DFT results

| Crystal | Functional | Remark | log10 hole carrier concentration (cm-3) | log10 of the compensating charge density in cm⁻³ | Base-10 logarithm of the equilibrium solubility in cm⁻³ | Dopant chemical potential relative to saturation [eV] |
|---|---|---|---|---|---|---|
| aluminum-doped 4H-SiC with a doping concentration of 10^17.7 cm⁻³, annealed at 1200 °C after growth at 1550 °C, an anion share of 1 and a hydrogen pressure of 10^−1 bar | VASP (PBEsol with hybrid band edges) | hydrogen from H2 or its compound with the anion, whichever gives it the lower chemical potential | 15.69 | 12.62 | 19.36 | -1.10 |